Task: estimate the r2SCAN meta-GGA result for VK2As2 in Ibam.
Answer: density ρ 3.09 g/cc, ΔE vs. competing phases -77 meV atom⁻¹ and cohesion energy 3.10 eV per atom

Q: What does r2SCAN meta-GGA give for Mn5P3 in Imm2?
A: The net magnetization is 0.54 μB per atom.

Q: What does r2SCAN meta-GGA give for Ca2CrRuO6 in P21/c?
A: The density ρ is 4.98 g/cc and the cohesion energy is 5.53 eV per atom.

Q: What does r2SCAN meta-GGA give for AuCs2F5 in C2/m?
A: The net magnetization is 0.00 μB per atom.

Q: What does HSEsol give for Cs2GeI2Br4 in P4/mmm?
A: The enthalpy of formation is -1.12 eV per atom.

Q: What does LDA against the same mixture give for Hf9Se in P-6m2 (compare: mixture)?
A: The ΔE_LDA vs. competing-phase mixture is 41 meV atom⁻¹.

Task: estimate the r2SCAN+rVV10 result for BiCsCl6 in R-3.
Answer: volume per atom 29.7 Å^3/atom

Q: What does rev-vdW-DF2 give for ScCs3Br6 in R-3?
A: The volume per atom is 40.7 Å^3/atom.

Task: estimate the r2SCAN meta-GGA result for ReGdN3 in P63/mmc.
Answer: volume per atom 13.1 Å^3/atom

Q: What does r2SCAN meta-GGA give for Ir4FeTi3B2 in P4/mbm?
A: The volume per atom is 12.5 Å^3/atom.

Task: estimate the an independent-particle absorption spectrum (r2SCAN, shifted to G0W0's gap) result for La2S3 in Pnma (gap: G0W0, wavelength: 589, thickness: 500).
Answer: calculated absorption onset offset E_onset − Eg 0.73 eV

Task: estimate the RPBE against the same mixture result for PbBe(OH)4 in P21 (compare: mixture).
Answer: E_RPBE(compound) − E_RPBE(competing-phase mixture) 26 meV atom⁻¹

Q: What does DFT (PBE) give for ordered AgTe0.5S1.5 in Cc?
A: The calculated Eg (direct) is 1.34 eV.

Task: estimate the HSE06 hybrid DFT result for LuAsO3 in R3c.
Answer: calculated Eg (direct) 3.64 eV and density ρ 7.37 g/cc

Q: What does HSE06 hybrid DFT give for SnClF in Pnma?
A: The calculated Eg (direct) is 4.14 eV.

Q: What does vdW-DF3-opt2 give for β-MgCl2?
A: The enthalpy of formation is -2.09 eV per atom.
In the lab, MgCl2 (chloromagnesite, R-3m) shows a formation enthalpy of -153.28 kcal/mol.